DFT (r2SCAN) predicts that NbSe2S2 (No. 12) has a theoretical density of 3.95 g/cc, a formation energy ΔE_cp relative to the most competing phases of 47 meV per atom and a cohesive energy E_c of 4.16 eV/atom.

DFT (r2SCAN) gives ReScC2 (No. 194) a net spin moment of 0.00 μ_B/atom.

r2SCAN+rVV10 predicts that the VIn2CuSe4 (20-1) surface (No. 5) has an ionisation energy of 4.75 eV.

DFT (r2SCAN) gives Nb5Te (No. 65) a theoretical energy band gap of 0.00 eV.